MnSnO3 [C2/c] / r2SCAN+U / electron density of states mass: 0.33 m_e / effective density of conduction states at 300 K: 4.8e+18 per cm³ / distance to the next conduction band of its spin: 2.56 eV / hole mass: 4.1 m_e / hole density of states mass: 7.2 m_e / effective density of valence states at 300 K: 4.8e+20 per cm³